{"compound": "Zn diffusion along the coincidence interface between Cu (111) and Ru (0001)", "system": "commensurate 13:12 supercell, rotated 16.1°, with Ru strained -2.7%/-2.7%", "method": "DFT (r2SCAN)", "remark": "this method missed its lab check; an idealized interface", "energy of substitutional Zn above the most favourable Zn configuration there [eV]": 0.00, "substitutional zinc–copper vacancy pair energy relative to the most stable zinc state there [eV]": 0.76, "relative energy of the Zn interstitial or interstitialcy, referenced to the most stable Zn state there [eV]": 2.01}
{"compound": "Zn solute diffusion in the bcc Mo lattice", "method": "RPBE", "remark": "the same calculation in r2SCAN missed its lab check", "energy of substitutional Zn above the most favourable Zn configuration there [eV]": 0.00, "substitutional zinc–molybdenum vacancy pair energy relative to the most stable zinc state there [eV]": 2.58}